Computed values

LAK on r2SCAN geometries gives Ge-substituted SnO2 (P42/mnm, Sn-site dopant fraction x = 4.17%, N_Ge = 1.1×10²¹ cm⁻³) (periodic charge-neutral doping, pristine r2SCAN lattice constants, SOC not included) (remark: the same calculation in HSE06 missed its lab check) a calculated shift in bandgap energy from the undoped to the doped crystal (host-like band edges) of -0.145 eV.
LAK + Boltzmann transport with a constant relaxation time gives OsSiZr (Pnma) (r²SCAN geometry, b < a < c setting) (remark: the same calculation in r2SCAN missed its lab check on Hall coefficients for a constant mean free path; its Fermi surface is small, so slight doping could change this greatly; it has a gap, or nearly one, in some functional, so may be no metal; a component's sign depends on the scattering that is assumed) a weak-field ordinary Hall coefficient at 295 K with the magnetic field along the a axis of 155 ×10⁻¹⁰ m³/C, a 295 K ordinary Hall coeff. (low field, B along b, − for electrons, + for holes) of 269 ×10⁻¹⁰ m³/C, an ordinary Hall coefficient R_0 in the low-field limit (T = 295 K, H ∥ c, negative for electrons) of 6.93 ×10⁻¹⁰ m³/C and a 295 K ordinary Hall coeff. (low field, avg. over directions, − for electrons, + for holes) of 144 ×10⁻¹⁰ m³/C.
B2GP-PLYP-D3(BJ)//ωB97X-D3(BJ) predicts that the appearance of Cl⁺ from gaseous LuCl2 under electron impact (co-products: LuCl + 2 e⁻) (remark: not checked against measurements) has a thermochemical threshold E_th(0 K) of 17.26 eV.
HSE06 gives a Si dangling bond (backed by three N) near the interface of Si3N4 on the polar faces of GaN (5.1 Å into the amorphous Si3N4 from interface 2, the N face, (000-1), of GaN against Si3N4, total charge 0, reaction: Si-H → bare Si + H on a nearby anion) (remark: one path at one site in one model; more than one step, with one saddle converged; not checked against measurements) a ΔE‡ (forward) of 2.05 eV and a backward barrier of 0.65 eV.
r2SCAN gives an H atom (neighbours Zn at 1.63 Å (which has 4 O), Zn at 1.80 Å (3 O), Zn at 1.83 Å (4 O); nearest O at 2.44 and 2.47 Å) at interstitial H (charge -1; as H on metal; nearest metals Zn at 1.6 Å, Zn at 1.8 Å, Zn at 1.8 Å, Zn at 2.5 Å and Zn at 3.3 Å) in In-Zn-O in the amorphous phase (In:Zn at. ratio 1:3) (remark: such values missed their lab check, which had only other elements; a learned potential made the glass; usually not the lowest form at this charge) an electric quadrupole coupling constant C_Q of the ²H nucleus of -0.048 MHz and a η (EFG) of 0.35.
optB88-vdW//r2SCAN+rVV10 gives the reaction O-H* + HfCp2Cl2 → O-Hf(C5H5)2Cl* + HCl (HfCp2Cl2 = dichlorobis(cyclopentadienyl)hafnium) at a full inhibitor layer of acetic acid (bound by AcOH + OH* → C2H3O2* + H2O; 6.7 per nm²), less one molecule per cell, on a-HfO2 with a surface OH coverage of 6.7 per nm² (1.19 nm² supercell) (remark: not checked against measurements; a surface atom is drawn up, over an unknown barrier; one patch of a glass that a learned potential made) an E(adsorbed products) − E(separated reactants) of -0.20 eV and a reaction energy to the fully separated products, referenced to the separated reactants of 0.14 eV.
r2SCAN+rVV10 gives (Zn, Si)-codoped w-Al0.75Sc0.25N with Zn on 2.08% and Si on 2.08% of cation sites (zero pressure, single Al34Sc12SiZnN48 SQS realization, lowest switching path found with all atoms free to move independently, 48 f.u.) (remark: not checked against measurements) a polarisation switching barrier of 75.2 meV per formula unit.
ωB97M-V//ωB97X-D3(BJ) gives the gas-phase dissociation Pt(allyl)2 → Pt(allyl) + allyl (remark: not checked against measurements) a bond dissociation energy at 0 K of 4.07 eV.
r2SCAN predicts that an O atom (bonded to 2 In and 2 Zn; 3.96 Å from the defect) at an O vacancy (charge +2; the missing O was bonded to 3 In and 1 Zn; nearest metals Zn at 2.1 Å, In at 2.5 Å, In at 2.8 Å, In at 2.9 Å and Zn at 3.2 Å) in a-In–Ga–Zn–O with cation ratio In:Ga:Zn = 5:1:3 (remark: such values missed their lab check; a learned potential made the glass; includes a lasting rearrangement of the glass) has a C_Q(¹⁷O) of 1.31 MHz and a η (EFG) of 0.79.
CCSD(T)//ωB97X-D3(BJ) gives the gas-phase reaction Al(CH3)3 + HOSiH2OSiH2OH → Al(OSiH2OSiH2OH)(CH3)2 + CH4 (path: proton relay through the neighboring OH; second reactant: a molecular model of a pair of neighbouring silanols; surface modeled: silica) (remark: not checked against measurements; the direct proton transfer may be lower) a ΔH‡(298 K) relative to separated reactants on the singlet surface of -28.9 kJ/mol.
optB88-vdW//r2SCAN+rVV10 gives the reaction O-H* + HfCp(NMe2)3 → O-Hf(NMe2)3* + CpH (HfCp(NMe2)3 = (cyclopentadienyl)tris(dimethylamido)hafnium) on a-SiO2 with a surface OH coverage of 4.1 per nm² (1.45 nm² supercell) (remark: not checked against measurements; includes a surface proton's move; one patch of a glass that a learned potential made; the slab has a lower form) an E(adsorbed products) − E(separated reactants) of -1.49 eV, a reaction energy to the fully separated products, referenced to the separated reactants of -1.03 eV and a ΔE_des (gaseous product) of 0.46 eV.
transition-state theory on ωB97M-V//r2SCAN+rVV10 predicts that acetylacetone (enol) adsorbed on a-Al2O3 with a surface OH coverage of 7.2 per nm² (1.11 nm² periodic slab, gas held at 10 Pa) (remark: not checked against measurements; one patch of a glass that a learned potential made; the slab has a lower form) has a log10 of the equilibrium fractional coverage by the intact molecule at 250 °C, ignoring reactions of -1.2.
PBEsol predicts that Fe on B's site in BN (F-43m) (neutral, 5 unpaired electrons) has an isotropic on-site force constant of Fe of 33.2 eV/Å².
r2SCAN gives a Ga atom (bonded to 4 O; to 5 O without the defect; 3.67 Å from the defect) at interstitial H (charge -1; as a hydroxyl; nearest metals Ga at 2.4 Å, In at 2.5 Å, Zn at 2.6 Å, In at 2.6 Å and Ga at 3.5 Å) in amorphous InGaZnO4 (cooled at 3 K/ps) (remark: such values missed their lab check; a learned potential made the glass; metals trap two of the electrons, and in HSE06 such forms are almost never as stable as charge +1; includes a lasting rearrangement of the glass) a ⁷¹Ga quadrupolar coupling constant C_Q of 21.9 MHz and a η (EFG) of 0.44.
harmonic transition-state theory on RPBE//rev-vdW-DF2 gives SiBrCl2* → SiCl2* + Br* on the Si-terminated C54-TiSi2(111) surface a log10 of the forward rate constant in s⁻¹ at 200 °C of 12.0, a log10 of the forward rate constant in s⁻¹ at 300 °C of 12.1, a log10 of the forward rate constant in s⁻¹ at 400 °C of 12.1 and a log10 of the backward rate constant in site⁻¹ s⁻¹ at 300 °C and unit coverages of 11.3.
B2GP-PLYP-D3(BJ)//ωB97X-D3(BJ) gives the appearance of O⁺ from gaseous CH2FO under electron impact (co-products: CH2F + 2 e⁻) (parent molecule: fluoromethoxy radical) (remark: not checked against measurements) a thermochemical threshold E_th(0 K) of 17.87 eV.
LDA gives Sn-doped, O-deficient polar orthorhombic Pca2_1 HfO2 with Sn on 3.12% of cation sites and uncompensated vacancies on 1.56% of O sites (fully relaxed, single Hf31SnO63 SQS) (remark: not checked against measurements) a Hill-averaged bulk modulus of 222 GPa and an arithmetic mean of the Voigt and Reuss shear moduli of 114 GPa.
B2GP-PLYP-D3(BJ)//ωB97X-D3(BJ) predicts that the gas-phase dissociation TeEtF → TeEt + F (remark: not checked against measurements) has a bond dissociation energy at 0 K of 3.51 eV.
RPBE ΔSCF on r2SCAN+rVV10 geometries predicts that a Ga atom (bonded to 3 C, and to O of the surface) of intact adsorbed GaMe3 on (111) face of TiN with a full O adlayer, one-third H-capped, occupying the positions of the missing next N layer (adsorption density 1.08 nm⁻²) (remark: not checked against measurements; an idealized termination; the hole is probably overscreened in this small cell) has a core-level Ga 2p3/2 binding-energy shift (relative to Ga bonded to 3 C in gaseous GaMe3, after adding the adsorbate-free surface's work function) of -2.96 eV.
ωB97X-D3(BJ) predicts that the gas-phase abstraction Ru(EtCp)(dmpd) + OH → Ru(CH3C(CH2)CHC(CH2)CH2)(EtCp) + H2O (dmpd: 2,4-dimethylpentadienyl) has a net atomic charge of Ru in the first product by Hirshfeld partitioning of 0.41 e, a length of the newly formed O–H bond in the second product of 0.96 Å, a second-product Mayer bond order for the newly created O–H bond of 1.00 and an O Hirshfeld charge (product 2) of -0.33 e.
r2SCAN+rVV10 predicts that Y-doped wurtzite Al0.83Sc0.17N with Y on 12.5% of cation sites (fully relaxed, single Al34Sc8Y6N48 SQS) has a volume per cation site of 23.49 Å³, a c/a lattice parameter ratio of 1.539 and an internal parameter u averaged over the cell of 0.3936.
RPBE//rev-vdW-DF2 predicts that CH2NH(ads) → CHNH(ads) + H(ads) on the Mo(110) surface has an activation energy from the adsorbed reactant of 0.41 eV and an apparent activation barrier, referenced to the gas-phase reactant of -1.36 eV.
r2SCAN+rVV10 predicts that the ligand transfer F* + SiHCl(CH3)2 → Cl* + SiHF(CH3)2, which hands Cl to a top Ga atom (originally bonded to 3 F and 2 O) on fluorinated β-Ga2O3 (010) surface with an F coverage of 11.6 nm⁻² (1.37 nm² surface cell) (remark: this method missed its lab check on barriers; includes a rearrangement after desorption; the surface is metastable, as it has a lower form) has an overall barrier including desorption (largest rise from any state to a later one) of 0.54 eV.
HSE06 on r2SCAN+rVV10 geometries gives monoclinic (P21/c) HfO2 with Ti on 12.5% of the cation sites (stress-free, one quasi-random Hf28Ti4O64 cell) (remark: not checked against measurements) a total energy difference with respect to the polar Pca2_1 polymorph of -75.7 meV per formula unit.
scalar-relativistic r2SCAN predicts that the isolated neutral V–Cs diatomic system (most stable electronic state found) has a highest occupied molecular orbital (HOMO) energy at r = 0.7 Å of -3.57 eV, a highest occupied molecular orbital (HOMO) energy at r = 0.8 Å of -4.62 eV, a highest occupied molecular orbital (HOMO) energy at r = 0.9 Å of -4.50 eV, a highest occupied molecular orbital (HOMO) energy at r = 1 Å of -4.13 eV, a highest occupied molecular orbital (HOMO) energy at r = 1.1 Å of -3.76 eV and a highest occupied molecular orbital (HOMO) energy at r = 1.2 Å of -3.41 eV.
RPBE gives substitutional Zn (Si site) at the (110) twin boundary of NiSi in the MnP structure (1.47 solutes per nm² of boundary) (remark: not checked against measurements) an E_seg (best site, relative to the matching site in bulk NiSi, negative if bound) of -0.32 eV.
r2SCAN+rVV10 predicts that the etch step CH3Cl(g) → CH3 (on 1 Pd) + Cl (on 3 Pd) (CH3Cl breaking its C-Cl bond) on bare Pd(111) (1.05 nm² cell) (remark: r2SCAN+rVV10's magnetism here may be an artefact) has a zero-point vibrational energy correction to the barrier from the adsorbed state of -0.13 eV, a zero-point contribution to the energy of the transition state above the separated reactants of -0.11 eV, a ΔZPE of adsorption before reaction of 0.02 eV and a ΔZPE of reaction (separated reactants → product) of -0.05 eV.
PW6B95-D3(BJ)//ωB97X-D3(BJ) predicts that the protolytic elimination of HCl from GeCl4 + CH3OH to form GeCl3OCH3 in the gas phase has a molar reaction enthalpy Δ_rH at T = 298 K of 19.3 kJ/mol.
transition-state theory with Eckart tunneling on CCSD(T)//ωB97X-D3(BJ) predicts that the reaction of PtCl2(CO)2 with Si2H6 to form Pt(SiH3)Cl(CO)2 and SiH3Cl in the gas phase (remark: not checked against measurements; a far lower saddle may exist; its basis overbinds saddles with such heavy atoms, so the barrier is probably too low) has a log10 k at 100 °C (high-pressure limit, k in cm³ molecule⁻¹ s⁻¹) of -31.4, a log10 k at 200 °C (high-pressure limit, k in cm³ molecule⁻¹ s⁻¹) of -27.9, a log10 k at 300 °C (high-pressure limit, k in cm³ molecule⁻¹ s⁻¹) of -25.5 and a log10 k at 400 °C (high-pressure limit, k in cm³ molecule⁻¹ s⁻¹) of -23.9.
transition-state theory on rev-vdW-DF2//r2SCAN+rVV10 predicts that tetrakis(dimethylamido)molybdenum adsorbed on a full inhibitor layer of acetic acid (bound by AcOH → C2H3O2* + ½ H2; 7.4 per nm²), less one molecule per cell, on bare (110) face of tungsten (1.48 nm² periodic slab, gas held at 10 Pa) (remark: not checked against measurements; with estimated vibrations) has a log10 of the equilibrium fractional coverage by the intact molecule at 250 °C, ignoring reactions of -11.9.
PBEsol predicts that TiAs2-type hafnium diantimonide (r2SCAN-relaxed structure, c < a < b) has a resistivity–mean free path product for transport along a, constant-λ approximation of 139 ×10⁻¹⁶ Ω m², a (ρ₀λ)_b, constant mean free path of 55.8 ×10⁻¹⁶ Ω m², a ρλ along the c axis at constant λ of 69.6 ×10⁻¹⁶ Ω m² and a product of bulk resistivity and electron mean free path ρ_0λ (constant λ, conductivity averaged over directions) of 76.0 ×10⁻¹⁶ Ω m².
PBEsol predicts that the Zn-decorated (11-22)[1-100] symmetric tilt grain boundary in hcp Ru (1.06 solutes per nm² of boundary) (remark: the same calculation in r2SCAN missed its lab check) has a solute segregation energy from its most stable site in bulk Ru to the most favourable segregation site (negative for exothermic segregation) of -0.36 eV.